Calculated properties

We ran r2SCAN on HSE06 geometries on the silicon–oxygen complex (Si_Zr–O_i) in monoclinic ZrO2 (charge +1, spin 1/2, about C1 symmetry, nucleus: O with 4 Zr at 2.13 to 2.27 Å, 3.62 Å from the atom with the most spin) (remark: in a test radical the isotropic part was over 25% off the all-electron value) and found that its isotropic ¹⁷O hyperfine coupling a is -5.81 MHz and its axial ¹⁷O hyperfine coupling b (A∥ = a + 2b) is -3.76 MHz. We ran DD-PBE0 on HSE06 geometries on the fluorine–nitrogen complex (F_O–N_O) in sapphire (Al2O3) (charge -1, spin 1/2, about C1 symmetry, nucleus: O with 4 Al at 1.83 to 1.95 Å, 1.88 Å from the atom with the most spin) (remark: this charge is never the stable one) and found that its isotropic ¹⁷O hyperfine coupling a is -98.8 MHz, its axial ¹⁷O hyperfine coupling b (A∥ = a + 2b) is -6.07 MHz, its quadrupole coupling eQVzz/h of ¹⁷O is 2.62 MHz and its net spin on the atom (in its Voronoi cell) is 0.057 electrons.